HfZrN in P-421m, 2 + 2 superlattice; SevenNet-l3i5 (machine-learned potential); bulk modulus: 171 GPa
trigonal ordered ZnS0.5Te0.5 in P3m1; PBE+D3(BJ); formation energy from the elements: -0.54 eV/atom
ordered In0.5Ga0.5S, two-dimensional (2D) nanosheet, two layers, parallel, S over a hollow; r2SCAN+D3(BJ) (remark: doubtful); conduction band minimum below the vacuum level: 4.76 eV
SnBiSbTe4, two-dimensional (2D) nanosheet; PW91; conduction band minimum below the vacuum level: 4.35 eV
monoclinic In4AlGaN6 in Pm, 1 + 1 superlattice; PET-OMAD-S+D3(BJ) (machine-learned potential); V/N: 13.7 Å3/atom
WS2, sheet, two layers, parallel, S over S; HSE06@PBE; conduction band minimum below the vacuum level: 3.52 eV
WVSeSTe2 in P3m1, 2 + 2 superlattice; PBE+D3(BJ); DOS near EF (about ±0.4 eV): 0.362 states/eV per atom; near-EF spin polarization: -25.07 %; largest on-site spin moment: 0.742 Bohr magnetons
Sb2SSeTe, two-dimensional (2D) nanosheet, two layers, parallel, Te over Sb; PBE+D3(BJ); bilayer E_bind per unit area: 0.355 J m-2
CsSnCl2Br perovskite in P4/mmm; PBEsol (remark: doubtful: the gap is so narrow that the bands may be inverted); harmonic mean of the directional hole effective masses: 0.046 m_0
CrFeC2 in P-6m2; r2SCAN; net magnetization: 0.93 μB/atom
aluminum arsenide; PET-MAD-S 1.6 (machine-learned potential); formation energy from the elements: -0.61 eV/atom [measured: formation enthalpy = -27.8 kcal/mol (298 K)]
Li4ZnFeO4 in P-3m1, 1 + 1 superlattice; LDA; net magnetization: 0.40 μB/atom
ZrSeTe, sheet, two layers, parallel, Se over Zr; LDA; DOS near EF (about ±0.2 eV): 0.260 states/eV per atom
tetragonal Ca4AsPO in I4mm, 3 + 3 superlattice; PW91; computed E_gap: 1.21 eV
HfGeSi in F222; PET-OMat-S (machine-learned potential); V/N: 17.1 Å3/atom
Co2PdPtNi4 in P2/m, 1 + 1 superlattice; PET-OMat-S (machine-learned potential); modulus of rigidity (Hill average): 93.68 GPa; E_Hill: 239.1 GPa
tetragonal NbW in P4/nmm, 4 + 4 superlattice; PW91; computed E_gap: 0.00 eV
tantalum disulfide, two-dimensional (2D) nanosheet, two layers, parallel, S over S; PBE+D3(BJ); DOS near EF (about ±0.2 eV): 0.488 states/eV per atom; bilayer E_bind per unit area: 0.382 J m-2
monoclinic PtRuNi2Ge4 in Pm; PET-OMat-S (machine-learned potential); V/N: 15.0 Å3/atom
tetragonal ordered AlP0.5As0.5 in P-4m2; PBEsol; harmonic mean of the directional hole effective masses: 0.286 m_0
Cd4BiAsCl2 in P3m1, 1 + 1 superlattice; PBE; computed E_gap: 0.00 eV
trigonal ordered Ta0.5Nb0.5C in P321; PET-MAD-S 1.6 (machine-learned potential); bulk modulus: 266 GPa
tetragonal Cu3Te2 in P4mm; PET-OMat-S (machine-learned potential); formation energy from the elements: -0.05 eV/atom
orthorhombic HfTiGe2Si2 in F222, 1 + 1 superlattice; LAK (remark: doubtful: it includes the strain energy of another functional's geometry); formation energy from the elements: -0.28 eV/atom
Hg2MgZnSe2Te2 in Pmm2, 2 + 2 superlattice; HSE06; computed E_gap: 0.79 eV
HfZrSn2O8 in P-1, 1 + 1 superlattice; PBEsol; CBM effective mass: 0.39 m_0
MoSTe, two-dimensional (2D) nanosheet, two layers, turned 180°, Te over S; r2SCAN+D3(BJ); bilayer E_bind per unit area: 0.302 J m-2
hexagonal Ti2TaCrC2 in P6_3/mmc; PBE (remark: doubtful: it includes the strain energy of another functional's geometry); formation energy from the elements: -0.49 eV/atom
SnC in P63mc; PBEsol; V/N: 15.9 Å3/atom
CaLaPbSn5 in Pmm2, 1 + 1 superlattice; PET-OMat-S (machine-learned potential); elastic Debye temperature θD: 178.8 K
trigonal TaWN2 in P3m1; revPBE; DOS near EF (about ±0.4 eV): 0.627 states/eV per atom
tetragonal LaPd2Ge2 in I4/mmm; LAK (remark: doubtful: it includes the strain energy of another functional's geometry); formation energy from the elements: -0.79 eV/atom